DFT results

Na4BaP2 [R-3m], gap: HSE06, wavelength: 589, thickness: 500 / r2SCAN / theoretical E_P at the smallest direct gap 6.82 eV
Sr2PbV2O8 [R3m] / r2SCAN / E_form -2.77 eV/atom
Th2Co15Al2 [R-3m] / r2SCAN / volume 13.2 Å³ per atom
D019 MoCo3 [P63/mmc] / r2SCAN / shear modulus 121 GPa / modulus of elasticity 310 GPa
Li3Fe3Te2O12 [P2] / r2SCAN / magnetization M 0.25 μB per atom
MnBO3 [C2/c] / r2SCAN / volume 9.0 Å³ per atom
Mn3Al8O18 [P2/c] / r2SCAN+U / shear modulus 152 GPa / modulus of elasticity 377 GPa
Y4NiPt3 [Pmm2], no spin / r2SCAN / E_form -1.10 eV/atom